Calculated properties

Task: estimate the PBEsol + Landauer transport result for the Mo-doped (21-31) twin boundary in hcp Ru (substitutional solute on the Ru site, 3.21 atoms nm⁻²) (remark: the same calculation in r2SCAN missed its lab check on pure metals' clean boundaries; may not be converged).
Answer: specific resistance added to the clean boundary's 0.061 fΩ m², specific resistance 0.828 fΩ m², mean electron reflection probability 55.5 % and Landauer conductance per area 0.6705 ×10¹⁵ S/m²

Q: What does r2SCAN + Landauer transport give for N at the asymmetric 52.2° grain boundary (3 -4 0)/(2 -11 10) (Σ75) in fcc Cu (lowest-energy solute arrangement identified, 2.09 per nm²) (remark: this method missed its lab check on pure metals' clean boundaries)?
A: The specific resistance added to the clean boundary's is 0.212 fΩ m², the specific resistance is 0.408 fΩ m², the mean electron reflection probability is 32.3 % and the Landauer conductance per area is 0.7911 ×10¹⁵ S/m².

Q: What does r2SCAN + Landauer transport give for O at the Σ9 (221)[1-10] symmetric tilt grain boundary in bcc Mo (interstitial, 1.12 solute atoms per nm²) (remark: this method missed its lab check on pure metals' clean boundaries; may not be converged)?
A: The specific resistance added to the clean boundary's is 0.006 fΩ m², the specific resistance is 0.900 fΩ m², the mean electron reflection probability is 51.8 % and the Landauer conductance per area is 0.5763 ×10¹⁵ S/m².